Sc2MnZrO6 in R3, on the lattice of Sc2MnTiO6 / r2SCAN / average nearest-neighbour interatomic distance: 2.024 Å / mean Zr-site bond distance (CN = 6): 2.090 Å
AlInPSb in Pm, on the lattice of AlGaPSb / r2SCAN / average nearest-neighbour interatomic distance: 2.422 Å / mean In-site bond distance (CN = 4): 2.601 Å
Nb2WCo5 in Imm2, on the lattice of Nb2WMo5 / r2SCAN / average nearest-neighbour interatomic distance: 2.712 Å / mean Co-site bond distance (CN = 8): 2.749 Å
Cu4Rh2NiAl7 in C2/m, on the lattice of Ru4Rh2NiAl7 / r2SCAN / average nearest-neighbour interatomic distance: 2.535 Å / average distance from the Cu site to its first coordination shell: 2.679 Å
C5Cl3MnO5Sn in P21/c, +2% biaxial strain in the (001) plane, other dimensions held / r2SCAN+rVV10 / average nearest-neighbour interatomic distance: 1.507 Å / d_min(Mn–first shell): 1.820 Å / maximum distance from Mn to its first-shell neighbors: 1.856 Å
Y2Ni4AlGe3 in P-4m2, +3% uniaxial strain along [100], other dimensions held / r2SCAN / average nearest-neighbour interatomic distance: 2.513 Å / d_min(Y–first shell): 3.089 Å / maximum distance from Y to its first-shell neighbors: 3.251 Å
Ti3Pd2PtIn3 in P-62m, +3.6% uniaxial strain along [0001], other dimensions held / r2SCAN / average nearest-neighbour interatomic distance: 2.779 Å / d_min(Pd–first shell): 2.727 Å / maximum distance from Pd to its first-shell neighbors: 3.249 Å
TlCoCl3 in P6_3/mmc, spins 90° spiral / PBEsol / average nearest-neighbour interatomic distance: 2.576 Å
2H-YCuO2 in P6_3/mmc, +2.4% biaxial strain in the (10-10) plane, other dimensions held / r2SCAN / average nearest-neighbour interatomic distance: 1.964 Å / d_min(Cu–first shell): 1.851 Å / maximum distance from Cu to its first-shell neighbors: 1.851 Å
Pb3SnSe3Te in Amm2, -3% biaxial strain in the (001) plane, other dimensions held / r2SCAN / average nearest-neighbour interatomic distance: 2.994 Å / d_min(Sn–first shell): 2.961 Å / maximum distance from Sn to its first-shell neighbors: 3.109 Å
Sr12Si3GeO4 in Pm, +3% uniaxial strain along [001], other dimensions held / r2SCAN / average nearest-neighbour interatomic distance: 2.708 Å / d_min(Sr–first shell): 2.567 Å / maximum distance from Sr to its first-shell neighbors: 2.625 Å
KLaCl4 in P4/mmm, on the lattice of KLaBr4 / HSE06 / average nearest-neighbour interatomic distance: 3.116 Å / mean Cl-site bond distance (CN = 9): 3.425 Å
Mn2Ga5 in P4/mbm, +3.6% biaxial strain in the (110) plane, other dimensions held / PBEsol / average nearest-neighbour interatomic distance: 2.627 Å / d_min(Ga–first shell): 2.581 Å / maximum distance from Ga to its first-shell neighbors: 2.896 Å
Sr3SiO in Pm-3m, on the lattice of Ca3SiO / r2SCAN / average nearest-neighbour interatomic distance: 2.548 Å / mean Sr-site bond distance (CN = 2): 2.353 Å
IrNi3Ag6Al2 in P3m1, on the lattice of IrNi3Cu6Al2 / r2SCAN / average nearest-neighbour interatomic distance: 2.408 Å / average distance from the Ag site to its first coordination shell: 2.634 Å
TaMoReSe6 in Cm, +0.75% shear strain between [001] and [010] / r2SCAN+D3(BJ) / average nearest-neighbour interatomic distance: 2.523 Å / d_min(Ta–first shell): 2.554 Å / maximum distance from Ta to its first-shell neighbors: 2.576 Å
palmierite-type Sr3V2O8, +2% biaxial strain in the (10-10) plane, other dimensions held / HSE06 / average nearest-neighbour interatomic distance: 1.892 Å / d_min(O–first shell): 1.687 Å / maximum distance from O to its first-shell neighbors: 1.715 Å
elpasolite Cs2NaYbCl6, +2.4% biaxial strain in the (001) plane, other dimensions held / HSE06 / average nearest-neighbour interatomic distance: 2.863 Å / d_min(Cl–first shell): 2.585 Å / maximum distance from Cl to its first-shell neighbors: 2.901 Å
HfV2C2 in Immm, on the lattice of TiV2C2 / r2SCAN / average nearest-neighbour interatomic distance: 2.025 Å / mean Hf-site bond distance (CN = 4): 2.189 Å
TiNbMo2S8 in P-6m2, on the lattice of ZrNbMo2S8 / r2SCAN+D3(BJ) / average nearest-neighbour interatomic distance: 2.440 Å / mean Ti-site bond distance (CN = 6): 2.428 Å
Cd6S2SeTe3 in Cm, +2% biaxial strain in the (001) plane, other dimensions held / r2SCAN / average nearest-neighbour interatomic distance: 2.688 Å / d_min(Te–first shell): 2.817 Å / maximum distance from Te to its first-shell neighbors: 2.902 Å
Cu3AuPd6 in C2, on the lattice of Cu3AuAg6 / r2SCAN / average nearest-neighbour interatomic distance: 2.760 Å / mean Pd-site bond distance (CN = 12): 2.813 Å
In3Ga3P2As4 in P3m1, +2.4% biaxial strain in the (11-20) plane, other dimensions held / r2SCAN / average nearest-neighbour interatomic distance: 2.519 Å / d_min(Ga–first shell): 2.412 Å / maximum distance from Ga to its first-shell neighbors: 2.552 Å
In5GaAs3Sb3 in Pmm2, +1.5% biaxial strain in the (100) plane, other dimensions held / r2SCAN / average nearest-neighbour interatomic distance: 2.710 Å / d_min(As–first shell): 2.583 Å / maximum distance from As to its first-shell neighbors: 2.707 Å
TlIF6 in R-3m, on the lattice of CsIF6 / r2SCAN / average nearest-neighbour interatomic distance: 2.156 Å / mean Tl-site bond distance (CN = 12): 3.288 Å
In2HfSiO7 in Cm, +1.6% uniaxial strain along [001], other dimensions held / HSE06 / average nearest-neighbour interatomic distance: 1.832 Å / d_min(In–first shell): 2.049 Å / maximum distance from In to its first-shell neighbors: 2.529 Å
Sr3Mg2P4 in C2/m, on the lattice of Sr3Mg2As4 / r2SCAN / average nearest-neighbour interatomic distance: 2.720 Å / average distance from the P site to its first coordination shell: 2.577 Å
Zn2PbTe4 in I-42m, on the lattice of Zn2GeTe4 / r2SCAN / average nearest-neighbour interatomic distance: 2.668 Å / mean Pb-site bond distance (CN = 4): 2.887 Å
CoNi3PtGe in P3m1, on the lattice of CoNi3SiGe / PBEsol / average nearest-neighbour interatomic distance: 2.333 Å / mean Pt-site bond distance (CN = 11): 2.550 Å
FePt5 in P4/mmm, spins 120° spiral / PBEsol / average nearest-neighbour interatomic distance: 2.678 Å
Ni3Zn2Sn in P-3m1, +2.4% shear strain between [11-20] and [0001] / r2SCAN / average nearest-neighbour interatomic distance: 2.479 Å / d_min(Sn–first shell): 2.555 Å / maximum distance from Sn to its first-shell neighbors: 2.581 Å
CoPt2Ni3Si6 in P4mm, +1% uniaxial strain along [110], other dimensions held / r2SCAN / average nearest-neighbour interatomic distance: 2.322 Å / d_min(Co–first shell): 2.223 Å / maximum distance from Co to its first-shell neighbors: 2.457 Å